First-principles data

We ran r2SCAN on the (0001) facet of Co₅Si (space group No. 194) and found that its surface energy σ is 1.69 J/m2.
When Ca2UN3 (space group C2/m) is calculated with r2SCAN, the crystal density is 6.66 g cm⁻³, the energy above the convex hull of competing phases is -52 meV per atom and the energy of cohesion is 5.58 eV per atom.
We ran the study of a defect (r2SCAN+rVV10, against HSE06's band edges) on interstitial H in Li3PoF (space group Pm-3m) and found that its formation energy of the defect with the Fermi level at mid-gap, under growth conditions that favour it is 1.41 eV.
We ran RPBE on the (0001) facet of Pd₇Sc₂Nb₁₂Mo₈Se₈S₃₂ (space group No. 160) (slab: large) and found that its DFT-RPBE adsorption energy E_ads of O is 2.71 eV.
We ran r2SCAN+rVV10 on La₂Y₂NiBi₃S (space group No. 160) and found that its crystal density is 7.75 g cm⁻³, its energy above the convex hull of competing phases is 52 meV per atom, its energy of cohesion is 4.94 eV per atom and its Fermi-level density of states is 0.30 per eV per atom.
When Ba₃Ta₂O₈ (space group No. 166) is calculated with HSE06, the calculated band-gap energy is 6.05 eV.
When the (101) facet of orthorhombic SrCuO₂ is calculated with r2SCAN+U+rVV10, the surface energy σ is 1.02 J/m2.
When Pt₄In (space group No. 123) is calculated with r2SCAN, the cell volume per atom is 16.0 Å³/atom.
We ran r2SCAN+U+rVV10 on Tl₁₆La₁₆RhTi₁₄VO₆₄ (space group No. 99) and found that its magnetization M is 0.00 μ_B/atom.
When Lu₂UHfO₈ (space group No. 119) is calculated with HSE06, the cell volume per atom is 11.6 Å³/atom.
We ran r2SCAN+rVV10 on PbTiI6 (space group C2/c) and found that its formation energy per atom is -0.75 eV per atom.
When Au₇Hg (space group No. 139) is calculated with revTPSS, the magnetization M is 0.00 μ_B/atom.